compound & space group & system & method & remark & result \\
\hline
a shorted capacitor of polar (Pca21) Hf0.5Zr0.5O2 (111) between Pt(111) electrodes & - & 6 cation planes thick, ordered alloy, fcc Pt strained to fit the film, abrupt single-domain model, polarization counted from cubic fluorite, with W in place of all the outermost cations and 1 O added for each outermost cation at its top interface, polarized away from the top interface & LDA on r²SCAN+rVV10 geometries & not checked against measurements; an electrode reconstructed; sensitive to spin; the film became distorted at an interface; an electrode reconstructed in the reference capacitor & ΔΦ$_{Bn}$ (top interface, vs. stoichiometric interface) -0.12 eV \\
cleavage of SiH$_{4}$* into SiH$_{3}$* + H* on a NiSi$_{2}$(111) slab terminated by Si and pre-covered by 7.8 CO per nm² & - & 1.15 nm² surface supercell & harmonic transition-state theory on optB88-vdW//rev-vdW-DF2 & the same calculation in rev-vdW-DF2 missed its lab check on clean surfaces' barriers; the layer has a lower arrangement that the search missed; counts from the reactant's rearranged layer; the top may be too high, as its layer is in a higher form than the reactant's; the layer is metastable; only an estimate, as no saddle converged & log10 of the reactive sticking coefficient at 300 °C, neglecting site blocking by the layer -5.1 \\
OH* → H* + O* on RhAl(110) (Al/Rh-terminated) with 8.9 O/nm² preadsorbed & - & 1.01 nm² surface supercell & optB88-vdW//rev-vdW-DF2 & the same calculation in rev-vdW-DF2 missed its lab check on clean surfaces' barriers; the barrier may be too high, as the path starts above the reactants' lowest state; the surface itself rearranges; the layer rearranges into a higher form than its reference, and a lower one may exist; may include a further rebuilding of the surface & ΔE$_{TS}$ relative to the clean surface (gas-phase reference for both) 0.16 eV \\
the reaction CH3CH2CH2CH3* → CH3CH2CH2CH2* + H* on Co/Si-terminated CoSi2(110) & - & - & optB88-vdW//rev-vdW-DF2 & not checked against measurements & reaction energy with each species adsorbed separately 0.06 eV \\
otherwise clean InP(110) & - & reaction C(CH3)3* → H* + CH2C(CH3)2(g) (β-hydride elimination; the group's β H atom goes to a surface P atom that is bonded to its site) at two bonded surface atoms (In-C(CH3)3 and bare P), 1.47 nm² cell & r²SCAN+rVV10 & - & bond distance of the new H-P bond in the product state 1.43 Å \\
one F atom replacing one O atom in amorphous In-Ga oxide (In:Ga atomic ratio 1:1) & - & site: O, original coordination: 2 Ga (1.84, 1.84 Å) + 1 In (2.18 Å), Fermi level: CBM, reference states: ½F$_{2}$ and ½O$_{2}$ & HSE06 & a learned potential made the glass; not checked against measurements; one site in one model; includes a lasting rearrangement of the glass & formation energy of the defect in the +1 charge state -0.38 eV \\
short-circuited capacitor of wurtzite Al$_{0.67}$Sc$_{0.33}$N (0001) between a Mo(110) bottom electrode and an Al(111) top electrode & - & 8 cation planes thick, ordered alloy with zigzag chains of the rarer cation, bcc Mo and fcc Al strained to fit the film, abrupt single-domain model & PBEsol with a finer k-mesh on r²SCAN+rVV10 geometries & not checked against measurements; an electrode reconstructed & energy difference between polarization states (up minus down) 0.11 J/m² \\
monoclinic HfO2 & P21/c & Se on O's site, threefold O site, neutral, Se relaxed off the site, 1e20 defects/cm³ & r²SCAN + T-matrix and Boltzmann transport & this method missed its lab check; the host's anharmonic force constants fit less well than usual & average phonon-defect relaxation rate 1/τ at 1.5 THz, force-constant change only 3.9 ns⁻¹; average phonon-defect relaxation rate 1/τ at 2 THz, force-constant change only 17 ns⁻¹; average phonon-defect relaxation rate 1/τ at 3 THz, force-constant change only 67 ns⁻¹; average phonon-defect relaxation rate 1/τ at 4 THz, force-constant change only 77 ns⁻¹; average phonon-defect relaxation rate 1/τ at 6 THz, force-constant change only 130 ns⁻¹; average phonon-defect relaxation rate 1/τ at 8 THz, force-constant change only 140 ns⁻¹ \\